Crystal, Symmetry, Functional, Remark, Electron effective mass [m_e]
Ca4As2ClBr, P2/m, HSE06, doubtful, 0.36